KC (I41/acd) by DFT (PBEsol) → B_0 21 GPa
CoCdO2 (R-3m), on the lattice of CoNiO2 by RPBE → net spin moment 0.75 μB/atom